{"compound": "vacant O site near the boundary between HfO₂/SiO₂ and a Si₀.₇₅Ge₀.₂₅(001) layer constrained to the in-plane Si lattice constant", "system": "0.3 Å into the Si0.75Ge0.25 from interface 1, the upper (001) face of Si0.75Ge0.25 against SiO2, total charge 0, reaction: among the atoms of Si-Si + HCl, a step that breaks Si-Si and O-H and forms Si-H and Si-H", "method": "r²SCAN+rVV10", "remark": "one path at one site in one model; not checked against measurements", "relative energy of the initial state (zero: separated neutral site and HCl gas molecule) [eV]": -1.33}
{"compound": "pristine Si–O bond near the a-SiO₂/a-InGaZnO₄ interface (structural model 2)", "system": "2.1 Å into the amorphous SiO2 from interface 1, total charge 0, reaction: Si-O + HCl → Si-Cl + H-O", "method": "HISS", "remark": "one path at one site in one model; may include a change elsewhere in the stack; not checked against measurements", "relative energy of the initial state (zero: separated neutral site and HCl gas molecule) [eV]": 1.02, "TS energy referenced to the separated reactants, neutral site and gas-phase HCl [eV]": 2.70, "energy of the final state with respect to the neutral site plus free HCl [eV]": 2.34}